{"compound": "SrGa2O4", "space_group": "P21/c", "system": "N on O's site, site 4e at 0.45 0.14 0.47", "method": "HSE06 hybrid DFT", "FWHM at room temperature of the luminescence from hole capture by a centre of charge -1 [eV]": 0.77}
{"compound": "Li2O4Rb2Si", "space_group": "P-1", "system": "N_O defect, site 2i at 0.14 0.36 0.61", "method": "r2SCAN with HSE06 band edges", "FWHM at room temperature of the luminescence from hole capture by a centre of charge -1 [eV]": 0.73}
{"compound": "ordered Ga1.5Al0.5O3", "space_group": "R-3", "system": "Mg_Al defect", "method": "DD-RSH-CAM", "photoluminescence linewidth at room temperature for recombination of a conduction-band electron with the defect in charge state 0 [eV]": 0.81}
{"compound": "ordered Mg0.125Zn0.875Se", "space_group": "F-43m", "system": "v_Mg defect", "method": "r2SCAN with HSE06 band edges", "remark": "further charges may be stable", "photoluminescence linewidth at room temperature for recombination of a conduction-band electron with the defect in charge state -1 [eV]": 0.36}
{"compound": "AgMgAsO4", "space_group": "I-4", "system": "O vacancy", "method": "r2SCAN with HSE06 band edges", "remark": "further charges may be stable", "photoluminescence linewidth at room temperature for recombination of a conduction-band electron with the defect in charge state +1 [eV]": 0.46}
{"compound": "ordered Mg0.5Cd0.5Te", "space_group": "Cm", "system": "Te_Cd defect, site 2a at 0.75 0 0.25", "method": "r2SCAN+rVV10 with HSE06 band edges", "FWHM at room temperature of the luminescence from hole capture by a centre of charge -1 [eV]": 0.50}
{"compound": "AsBePSi", "space_group": "I212121", "system": "v_Si defect", "method": "r2SCAN with HSE06 band edges", "remark": "further charges may be stable", "photoluminescence linewidth at room temperature for recombination of a conduction-band electron with the defect in charge state +1 [eV]": 0.34}
{"compound": "AlN", "system": "Au_Al defect", "method": "DD-RSH-CAM", "FWHM at room temperature of the luminescence from hole capture by a centre of charge -2 [eV]": 0.53}